DFT results

We ran scalar-relativistic MP2 on the Ne–S pair (neutral atoms, isolated) (unrestricted formalism, lowest electronic state obtained) (remark: unlike r2SCAN's) and found that its net number of unpaired electrons at 0.15 Å is 0.00, its net number of unpaired electrons at 0.2 Å is 0.00, its net number of unpaired electrons at 0.25 Å is 0.00, its net number of unpaired electrons at 0.3 Å is 0.00, its net number of unpaired electrons at 0.35 Å is 0.00 and its net number of unpaired electrons at 1.8 Å is 0.00. We ran scalar-relativistic ωB97M-V on the Xe–Os pair (neutral atoms, isolated) (unrestricted formalism, lowest electronic state obtained) (remark: unlike r2SCAN's) and found that its net number of unpaired electrons at 1.2 Å is 0.00, its net number of unpaired electrons at 2.2 Å is 2 and its net number of unpaired electrons at 2.4 Å is 2. When an isolated pair of neutral Y and Nb atoms (lowest electronic state found, spin-unrestricted) is calculated with scalar-relativistic Hartree-Fock (remark: the basis may hold a barely bound electron too tightly; unlike r2SCAN's), the net number of unpaired electrons at 0.35 Å is 2. When an isolated pair of neutral Ag and Cs atoms (lowest electronic state found, spin-unrestricted) is calculated with scalar-relativistic PBE0 (remark: unlike r2SCAN's), the net number of unpaired electrons at 0.6 Å is 4. We ran scalar-relativistic Hartree-Fock on the Ba–Au pair (neutral atoms, isolated) (unrestricted formalism, lowest electronic state obtained) (remark: unlike r2SCAN's) and found that its net number of unpaired electrons at 0.7 Å is 5. When the Ne–Ca pair (neutral atoms, isolated) (unrestricted formalism, lowest electronic state obtained) is calculated with scalar-relativistic r2SCAN, the net number of unpaired electrons at 1 Å is 0.00, the net number of unpaired electrons at 1.1 Å is 0.00, the net number of unpaired electrons at 1.2 Å is 0.00, the net number of unpaired electrons at 1.3 Å is 0.00, the net number of unpaired electrons at 1.4 Å is 0.00 and the net number of unpaired electrons at 1.5 Å is 0.00. We ran scalar-relativistic LDA on an isolated pair of neutral B and Zn atoms (lowest electronic state found, spin-unrestricted) (remark: unlike r2SCAN's) and found that its net number of unpaired electrons at 1.5 Å is 1 and its net number of unpaired electrons at 1.6 Å is 1. We ran scalar-relativistic Hartree-Fock on the Mn–Ag pair (neutral atoms, isolated) (unrestricted formalism, lowest electronic state obtained) (remark: unlike r2SCAN's) and found that its net number of unpaired electrons at 0.5 Å is 4, its net number of unpaired electrons at 1.2 Å is 4 and its net number of unpaired electrons at 1.4 Å is 6. When the O–Rh pair (neutral atoms, isolated) (unrestricted formalism, lowest electronic state obtained) is calculated with scalar-relativistic ωB97M-V (remark: unlike r2SCAN's), the net number of unpaired electrons at 1.1 Å is 1. We ran scalar-relativistic LDA on the Sb–Pb pair (neutral atoms, isolated) (unrestricted formalism, lowest electronic state obtained) (remark: unlike r2SCAN's) and found that its net number of unpaired electrons at 0.5 Å is 1 and its net number of unpaired electrons at 0.6 Å is 1. We ran scalar-relativistic MP2 on the C–Mg pair (neutral atoms, isolated) (unrestricted formalism, lowest electronic state obtained) (remark: unlike r2SCAN's) and found that its net number of unpaired electrons at 1.1 Å is 0.00. When the Nb–Re pair (neutral atoms, isolated) (unrestricted formalism, lowest electronic state obtained) is calculated with scalar-relativistic r2SCAN, the net number of unpaired electrons at 0.35 Å is 0.00, the net number of unpaired electrons at 0.4 Å is 2, the net number of unpaired electrons at 0.45 Å is 2, the net number of unpaired electrons at 0.5 Å is 2, the net number of unpaired electrons at 0.6 Å is 2 and the net number of unpaired electrons at 0.7 Å is 2. We ran scalar-relativistic Hartree-Fock on an isolated pair of neutral Ni and Se atoms (lowest electronic state found, spin-unrestricted) (remark: unlike r2SCAN's) and found that its net number of unpaired electrons at 0.5 Å is 4 and its net number of unpaired electrons at 2 Å is 4. We ran scalar-relativistic r2SCAN on an isolated pair of neutral Xe and W atoms (lowest electronic state found, spin-unrestricted) and found that its net number of unpaired electrons at 0.4 Å is 0.00, its net number of unpaired electrons at 0.5 Å is 2, its net number of unpaired electrons at 0.7 Å is 2, its net number of unpaired electrons at 0.8 Å is 2, its net number of unpaired electrons at 0.9 Å is 2 and its net number of unpaired electrons at 1 Å is 2. When the Ru–Rh pair (neutral atoms, isolated) (unrestricted formalism, lowest electronic state obtained) is calculated with scalar-relativistic CCSD(T) (remark: less sure, as one determinant describes the pair poorly; unlike r2SCAN's), the net number of unpaired electrons at 1.8 Å is 1. We ran scalar-relativistic ωB97M-V on the Be–B pair (neutral atoms, isolated) (unrestricted formalism, lowest electronic state obtained) (remark: unlike r2SCAN's) and found that its net number of unpaired electrons at 1.1 Å is 1.